When a neutral Mn vacancy in Rb3Mn2Br7 (I4/mmm) (24-atom cell) is calculated with r2SCAN+rVV10 (remark: not the ground state), the net spin magnetization integrated over the cell is 13 μB and the largest atomic spin magnetic moment is 4.318 μB. We ran LDA on Te-site vanadium (site 1 of 3) in α-arsenic tritelluride (V doping level: 8.33%) (remark: doubtful: the moment doesn't fit the electron count, so bands are partly filled on this k-mesh) and found that its net spin magnetization integrated over the cell is 2.187 μB and its largest atomic spin magnetic moment is 1.842 μB. When a neutral vacant Ti site (Vac_Ti) in Lu₂TiO₅ (C2/c) (calculated in a cell of 32 atoms) is calculated with r2SCAN, the net spin magnetization integrated over the cell is 4 μB and the largest atomic spin magnetic moment is 0.670 μB. When Ge substituting for B in RbBC4N4 (I41/a) (1 in 4) is calculated with BEEF-vdW, the net spin magnetization integrated over the cell is 1 μB.